Crystal	Symmetry	System	Theory	Remark	Result
Ti₄Rh₅Al	P4/mmm, no. 123	-	r²SCAN+SOC	-	electronic DOS in a window of about ±0.2 eV centered on the Fermi energy 0.893 states/eV per atom
Au₄Cu₅Zn(100) slab	C2/m, no. 12	film thickness 13.4 Å	r2SCAN	doubtful	electronic DOS in a window of about ±0.2 eV centered on the Fermi energy 0.290 states/eV per atom
Pd3Au4Cu	C2/m	neutral Cu vacancy, 32-atom cell	HSE06	doubtful: the average over energy may be far from the value at the Fermi level itself, and can even change the other way	electronic DOS in a window of about ±0.4 eV centered on the Fermi energy 0.276 states/eV per atom
Sr₃Al₃SiGeNbO₁₄	P3, no. 143	-	MS-B86bl	doubtful: the cell isn't fully relaxed	volume 13.4 Å3/atom
La₅GaSe₄	I4/m, no. 87	S at the Se position (SSe), 1 in every 12 substituted	rev-vdW-DF2	-	electronic DOS in a window of about ±0.4 eV centered on the Fermi energy 0.434 states/eV per atom
MgNd2TiO6	P21/c	-	PBEsol	-	magnetic moment per atom 0.60 μB/atom
RbTlCdSe2	C2/m	-	r2SCAN	-	a 17.73 Å; unit cell dimension b 4.445 Å; unit cell dimension c 9.993 Å
Mg₃MnN₃	P3, no. 143	neutral Mn vacancy (VMn), vs. pure elements, 42 atoms/cell	r2SCAN	doubtful: it includes the strain energy of another functional's geometry	energy of formation 4.63 eV
Na₃Ca₂TaO₆(001) slab	Fddd, no. 70	film thickness 9.8 Å	HSEsol	-	ionization potential (IP) 4.68 eV
rubidium tetrabromoaurate(001) slab	P2₁/c, no. 14	film thickness 8.7 Å	HSE06	-	theoretical minimum direct band gap 2.603 eV
Sc₃AsSe	P2₁/m, no. 11	-	AM05	-	electronic DOS in a window of about ±0.4 eV centered on the Fermi energy 0.771 states/eV per atom
Ag2CdGeSe2Te2	Fmm2	(110) surface, 15.3 Å film	PBEsol	-	ionization potential (IP) 5.13 eV
rhombohedral Bi	R-3m	Pb substituting for Bi, 1 in 32	rSCAN	doubtful	electronic DOS in a window of about ±0.4 eV centered on the Fermi energy 0.238 states/eV per atom
Sc₃CoIn₂(110) slab	P4/mmm, no. 123	film thickness 6.7 Å	r2SCAN	-	surface energy per unit area 1.34 J/m^2
TiCoSi₄(112̄0) slab	R3̄m, no. 166	film thickness 5.4 Å	SCAN+rVV10	doubtful: it includes the strain energy of another functional's geometry	surface energy per unit area 2.08 J/m^2
MgV₂Ir₃	P4/mmm, no. 123	-	HSE06	-	theoretical E_gap 0.00 eV